We ran DFT-PBEsol on the (001) surface plane of Co5Fe (P2/m) (18.1 Å film) and found that its N(E) within ~0.2 eV of E_F is 1.007 states/eV per atom, its spin polarisation of the electronic states near the Fermi level is -67.45 % and its maximum atom-resolved spin moment is 2.512 μB.

We ran PW91+SOC on a (10-10) film of Zn (about 11 Å thick, with Mg for the outermost Zn) and found that its N(E) within ~0.2 eV of E_F is 0.319 states/eV per atom.

We ran DFT-PBE on the (010) surface plane of ZrGa2-type Al2Ti (17.9 Å film) and found that its N(E) within ~0.2 eV of E_F is 0.439 states/eV per atom.

We ran DFT-PBE on the (110) surface plane of TiHf3CN3 (P4mm) (6.8 Å film) (remark: doubtful) and found that its N(E) within ~0.2 eV of E_F is 0.222 states/eV per atom.

We ran DFT-PBE on the (010) surface plane of ordered Hf0.5Zr0.5N (C2/m) (4.8 Å film) and found that its N(E) within ~0.2 eV of E_F is 0.613 states/eV per atom.

When ReRu3 (P63/mmc) is calculated with DFT-PBEsol, the N(E) within ~0.2 eV of E_F is 0.689 states/eV per atom.

When Ir3Mo (Pm-3m) is calculated with DFT-PBE, the N(E) within ~0.2 eV of E_F is 0.790 states/eV per atom and the Fermi velocity averaged over the Fermi surface is 4.662 10⁵ m/s.

When TaTiCN (R3m) is calculated with DFT-PBE, the N(E) within ~0.2 eV of E_F is 0.326 states/eV per atom and the Fermi velocity averaged over the Fermi surface is 6.864 10⁵ m/s.

We ran AM05 on a thin (111)-oriented layer of Co (about 8 Å thick, with Au for the outermost Co) and found that its N(E) within ~0.2 eV of E_F is 0.422 states/eV per atom, its spin polarisation of the electronic states near the Fermi level is -35.06 % and its maximum atom-resolved spin moment is 1.635 μB.

We ran r2SCAN+rVV10 on the (10-10) surface plane of 1T-NiTe2 (13.3 Å film) and found that its N(E) within ~0.2 eV of E_F is 0.494 states/eV per atom.

When the (001) surface plane of orthorhombic CrB (5.8 Å film) is calculated with DFT (LDA) (remark: doubtful), the N(E) within ~0.2 eV of E_F is 0.945 states/eV per atom.

We ran RPBE on the (100) surface of D022 TaAl3 (I4/mmm) (11.5 Å film) and found that its N(E) within ~0.2 eV of E_F is 0.399 states/eV per atom.

We ran DFT-PBE on the (110) surface plane of Al2CuNi (P4/mmm) (8.2 Å film) and found that its N(E) within ~0.2 eV of E_F is 0.423 states/eV per atom.

When the (100) surface plane of TiSi (Cmmm) (5.5 Å film) is calculated with DFT-PBE, the N(E) within ~0.2 eV of E_F is 0.944 states/eV per atom.

When romarchite (SnO) is calculated with LDA (VWN), the N(E) within ~0.2 eV of E_F is 0.051 states/eV per atom.

When a thin (110)-oriented layer of GaMn (about 9 Å thick ({100} on the underlying cubic axes), with Pt for the outermost Ga) is calculated with revPBE, the N(E) within ~0.2 eV of E_F is 0.633 states/eV per atom, the spin polarisation of the electronic states near the Fermi level is -19.97 % and the maximum atom-resolved spin moment is 3.583 μB.

When GaNi2Sb (Pmn21) is calculated with DFT-PBEsol, the N(E) within ~0.2 eV of E_F is 0.314 states/eV per atom.

We ran DFT-PBEsol on the (001) surface of rock-salt YS (Fm-3m) (16.4 Å film) and found that its N(E) within ~0.2 eV of E_F is 0.395 states/eV per atom.

We ran DFT-PBE on the (100) surface plane of ordered Ba0.8Sr0.2 (I4/m) (16.2 Å film) and found that its N(E) within ~0.2 eV of E_F is 1.313 states/eV per atom.

We ran vdW-DF-C09 on the (100) surface of MnP-type WP (Pnma) (11.4 Å film) and found that its N(E) within ~0.2 eV of E_F is 0.458 states/eV per atom.

When a thin (111)-oriented layer of Al3Li (about 12 Å thick, with In for the outermost Al) is calculated with DFT-PBEsol, the N(E) within ~0.2 eV of E_F is 0.389 states/eV per atom.

We ran DFT-PBE on NbTa2C3 (Immm) and found that its N(E) within ~0.2 eV of E_F is 0.314 states/eV per atom.

When the (001) surface plane of FeB (Cmcm) (8.9 Å film) is calculated with DFT-r2SCAN, the N(E) within ~0.2 eV of E_F is 0.563 states/eV per atom, the spin polarisation of the electronic states near the Fermi level is -53.32 % and the maximum atom-resolved spin moment is 2.090 μB.

We ran DFT-r2SCAN on a thin (11-20)-oriented layer of TaN (about 10 Å thick, with W for the outermost Ta) and found that its N(E) within ~0.2 eV of E_F is 0.398 states/eV per atom.